* Fr$_{2}$Ag$_{5}$AuS$_{4}$ in C2/m: BEEF-vdW (remark: doubtful: the cell and its end members may not have kept one structure) ΔE$_{mix}$ vs. P$\bar{3}$m1 FrAg$_{3}$S$_{2}$ and P$\bar{3}$m1 FrAu$_{3}$S$_{2}$ -3.993 meV/atom